DFT results

[BEEF-vdW] hexagonal Al3NiCoPdHf3 [P-6]: mean density of states in a window of roughly ±0.2 eV centred on EF = 0.432 states/eV per atom
[PET-OMAD-S (machine-learned potential)] tetragonal AgIr5 [P4/mmm]: volume = 14.5 Å3/atom
[BEEF-vdW] Nb2Ru3IrCo2 [Pmm2], at 10 GPa: mean density of states in a window of roughly ±0.2 eV centred on EF = 0.994 states/eV per atom
[DFT-HSE06] triclinic C6H14F2N2O10Sn2 [P-1], at 1 GPa: computed Eg^dir = 3.894 eV, hole effective mass (harmonic mean over directions) = 2.244 m₀
[SCAN+rVV10] Ni2Cu3 [Immm], -1% biaxial strain in the (100) plane: mean density of states in a window of roughly ±0.2 eV centred on EF = 0.853 states/eV per atom, largest local magnetic moment (spin contribution) = 0.455 μB
[rVV10] triclinic C20H12N4NiS8 [P-1]: longest C bond length in the first coordination shell = 1.503 Å
[DFT-r2SCAN] Ba6Sr5CaMg4 [C2/m], +2% biaxial strain in the (010) plane: volume = 50.4 Å3/atom
[DFT-r2SCAN] MgZn2SeTe2 [Immm]: lowest ω_opt(Γ) (< 0 if imaginary) = -55.92 cm-1